{"compound": "Ru", "space_group": "P63/mmc", "system": "Ti on Ru's site at the I1 stacking fault on (0001)", "method": "DFT (r2SCAN)", "remark": "this method missed its lab check", "change in fault energy per 1% of sites, estimated for a dilute random solid solution [mJ/m²]": -8.7}